Crystal, System, Theory, Remark, Photon energy at which the O K-edge absorption cross section first reaches 0.25 Mb [eV], Center of mass of the O K-edge XAS spectrum between 528 and 548 eV [eV], Energy position of peak 1 of 3 in the O K-edge X-ray absorption near-edge structure [eV], Energy position of oxygen K-edge XANES peak 2 of 3 [eV], Energy of the 3rd of 3 absorption maxima at the oxygen K edge [eV]
amorphous InGaZnO4, "O atom (neighbours Ga at 1.85 Å (which has 4 O), Zn at 1.87 Å (3 O), In at 2.27 Å (6 O), In at 2.39 Å (6 O); 3.02 Å from the defect) at an O vacancy (charge 0; the missing O was bonded to 2 Ga and 1 Zn; nearest metals Ga at 1.6 Å, Ga at 1.6 Å, Zn at 2.0 Å, Zn at 3.8 Å and In at 3.8 Å), 1 eV broadening, energy scale calibrated to ZnO's measured peak", LAK with a full core hole on r2SCAN geometries, such values missed their lab check; a learned potential made the glass, 531.86, 538.64, 535.7, 538.2, 546.8